Simulation summary

[DD-PBE0] Ga7PAs6 (Cm): calculated largest energy gap near the Fermi level = 1.214 eV, calculated E_gap (HOMO-LUMO) = 1.214 eV
[r2SCAN] rock-salt TaC (Fm-3m): calculated energy gap = 0.0 eV
[AM05] Ti2In (I4/mmm): density of electronic states g(E) within roughly 0.4 eV on either side of the Fermi level = 1.006 states/eV per atom
[r2SCAN] MoIr2, (001) surface slab, ~11 Å thick ({0001} of the parent hexagonal lattice), outermost Ir replaced by Rh: work function Φ = 4.8 eV